Simulation summary

With DD-PBE0 on HSE06 geometries, we obtain for the (C_N + C_B) complex in h-boron nitride (at the measured lattice, charge -1, spin 1/2, about C2v symmetry, nucleus: B with 3 N at 1.44 to 1.45 Å, 2.49 Å from the atom with the most spin, mean of 2 alike) a ¹¹B Fermi contact term A_iso of 3.37 MHz, a dipolar hyperfine coupling T of ¹¹B (A∥ = a_iso + 2T) of 2.30 MHz, a CQ(¹¹B) of 3.44 MHz and a Voronoi atomic spin population ρ of 0.037 electrons.